We ran ωB97M-V//ωB97X-D3(BJ) on the gas-phase dissociation Te(SiMe3)F⁺ → Te(SiMe3) + F⁺ (remark: not checked against measurements) and found that its dissociation energy at 0 K is 12.87 eV.
When the Σ7 (321)[-111] symmetric tilt grain boundary in L12 Al3Sc is calculated with DFT (PBEsol) (remark: not checked against measurements), the grain boundary energy is 1.104 J/m².
We ran transition-state theory on rev-vdW-DF2//r²SCAN+rVV10 on the reaction [C4H8S]H* + RuO4 → [C4H8S]ORuO2(OH)* at a full inhibitor layer of butanethiol (bound by BuSH → C4H9S* + ½ H2; 5.7 per nm²) on bare Ru(0001) (1.57 nm² cell, gas at 10 Pa) (remark: not checked against measurements; each molecule is taken to wait as the bound ion; with estimated vibrations) and found that its log10 of the reverse rate constant in s⁻¹ (250 °C) is -4.0 and its log10 of the reaction probability per collision (250 °C) is -7.8.
We ran r2SCAN meta-GGA on N migration by the vacancy mechanism in 4H-SiC (space group P63mc) (path: the lowest for long-range travel within one plane, on Si's site, paired with a vacancy of Si, charge -2) (remark: the supercell may bias an open shell's anisotropy; not checked against measurements) and found that its lowest principal value of the saddle's elastic dipole less the ground state's orientation average (positive if it expands the crystal) is -9.9 eV, its middle principal value of the saddle's elastic dipole less the ground state's orientation average (positive if it expands the crystal) is 12.5 eV and its highest principal value of the saddle's elastic dipole less the ground state's orientation average (positive if it expands the crystal) is 30.9 eV.
When O vacancy in the vicinity of the a-InGaZnO$_{4}$/a-HfO$_{2}$ interface (6.5 Å deep in the a-InGaZnO$_{4}$ layer measured from interface 2, bonded to 1 Ga, 1 In and 1 Zn) is calculated with HISS (remark: one site in one model; shallow levels aren't counted; a nearby site is lower; a lower state of another sort isn't counted; a lower structure may be missing), the stable charge with the Fermi level at the VBM of amorphous InGaZnO4 is 2 e and the stable charge with the Fermi level at the CBM of amorphous InGaZnO4 is 0.00 e.
When cubic In$_{2}$O$_{3}$ (space group Ia-3) in which Sb replaces 3.12% of the In atoms (9.5×10²⁰ cm⁻³) (neutral dopants periodically arranged on sites of symmetry -3 with 6-fold oxygen coordination, undoped lattice constants from r2SCAN, SOC omitted) is calculated with TASK on r²SCAN geometries (remark: not checked against measurements; another form is close in energy, and other methods may prefer it; its carriers just fill a band of the ordered array, and might be free in a random alloy), the dopant scattering potential for electrons (rms matrix element times cell volume, between states 0.62 Å⁻¹ apart and 1.21 eV from the band edge) is 210 eV Å³.
We ran r²SCAN+rVV10 on Al adatom on a free-standing 1T-PtS$_{2}$ monolayer containing a single top-layer S vacancy (adatom site after deposition from below) and found that its Bader charge of Al is 1.63 e, its Hirshfeld moment of Al is 0.00 μB, its net spin moment is 1 μB and its shortest Al-S distance is 2.31 Å.
We ran r2SCAN meta-GGA on glide on (111) with slip vector 1/6[11-2] in AlAs (space group F-43m) (slip between the narrowly spaced planes (glide set), 10×10²⁰ valence-band holes per cubic centimetre) and found that its slip vector length is 2.318 Å.
We ran HSE06 ΔSCF on r²SCAN+rVV10 geometries on a C atom (in C5H7O2; bonded to 3 H and C; one of 2 alike) of reacted acetylacetone (enol) (split into C5H7O2 (on Hf) and H (on O)) on bare monoclinic HfO2(001) (coverage 0.95 per nm²) (remark: its lab check passed, but had no case like this; the surface is metastable, as it has a lower form; other products may be lower) and found that its core-level C 1s binding energy (from the vacuum level of the adsorbate-free surface, calibrated to one measured line) is 291.01 eV.
We ran r²SCAN + T-matrix and Boltzmann transport on the P vacancy in zinc-blende InP (charge state +1, free-carrier scattering neglected, defect concentration 1 × 10²⁰ cm⁻³) (remark: this method missed its lab check on dopants that give free carriers; the defect's scattering is probably a little low; a lower structure may have been missed; this charge state may not be the stable one) and found that its reduction of the lattice thermal conductivity at 300 K is 78 % and its added thermal resistivity at 300 K is 56 m K/kW.
When interstitial O in amorphous In-Zn-O with an In/Zn atomic ratio of 1/1 (peroxide dumbbell when relaxed at charge 0, O–Zn 2.12 Å and O–In 2.19 Å at one end, O–In 2.25/2.34/2.55 Å at the other) is calculated with HSE06 (relaxed in HSE06) (remark: a learned potential made the glass; not checked against measurements, and a related check on crystals missed; the RPA puts such levels lower in energy; one site in one model; includes a lasting rearrangement of the glass), the transition level below conduction band (0/-2) is 0.40 eV.
We ran r2SCAN meta-GGA on a Zn atom (bonded to 4 O; 3.31 Å from the defect) at interstitial H (charge -1; as H on metal; nearest metals Zn at 1.8 Å, In at 1.9 Å, Ga at 2.7 Å, In at 3.2 Å and Ga at 3.2 Å) in In-Ga-Zn oxide (amorphous, 1:3:2 metal atomic ratio) (remark: not checked against measurements; a learned potential made the glass; usually not the lowest form at this charge; without the cell's charged background, about 0.2 eV higher per unit of positive charge; with the core hole its sign may differ) and found that its initial-state Zn 1s binding-energy shift (relative to its element's mean in the defect-free film) is -0.13 eV and its initial-state Zn 1s binding-energy shift (relative to the same atom without the defect) is 0.06 eV.
We ran RPBE on rescaled rev-vdW-DF2 geometries on In in place of one Mo atom 0.6 Å below the Si-terminated Mo3Si(110) surface (remark: the same calculation in rev-vdW-DF2 missed its lab check on pure metals) and found that its substitution energy (In taken from gaseous InH3 minus 3/2 H2, Mo returned to solid Mo) is -0.84 eV and its segregation energy (from the like site 4.1 Å deep, negative if this site is favored) is -2.07 eV.
We ran a collision-limit estimate on ωB97M(2)//PBE0-D3(BJ) on the gas-phase reaction [Y(NCO)3]2 → 2 Y(NCO)3 (remark: not checked against measurements; the dimer is a loose pair) and found that its log10 of an upper bound on the high-pressure rate constant in s⁻¹ (200 °C) is -7.6, its log10 of an upper bound on the high-pressure rate constant in s⁻¹ (300 °C) is -3.0 and its log10 of an upper bound on the high-pressure rate constant in s⁻¹ (400 °C) is 0.3.
When the reaction N-H* + N-HfCl3* → (N)2HfCl2* + HCl (later ligand exchange; following N-H* + HfCl4 → N-HfCl3* + HCl; the grafted Hf is bonded to one N and three NH2 of the surface) on β-Si3N4(0001) with 6.0 NH2 and 6.0 NH per nm² (1.50 nm² cell) is calculated with HSE06-D3(BJ)//r²SCAN+rVV10 (remark: not checked against measurements), the reaction energy (to the separated products) is 1.57 eV, the reaction energy (to the adsorbed products, before desorption) is 1.14 eV and the desorption energy of the gaseous product is 0.43 eV.
We ran HSE06 hybrid DFT on substitutional zinc adjacent to an iron interstitial ($\mathrm{Zn_{Si}}$–$\mathrm{Fe_{i}}$) in c-Si (overall spin moment 4 μB when the defect charge is 0, 3 μB when it is -1) (remark: such values missed their lab check) and found that its relaxation energy (charge 0, from the geometry of charge -1) is 0.08 eV, its Huang Rhys factor (charge 0, from the geometry of charge -1) is 4.3, its effective phonon energy (charge 0, along the 0/-1 configuration coordinate) is 20 meV, its relaxation energy (charge -1, from the geometry of charge 0) is 0.09 eV, its Huang Rhys factor (charge -1, from the geometry of charge 0) is 4.4 and its effective phonon energy (charge -1, along the 0/-1 configuration coordinate) is 21 meV.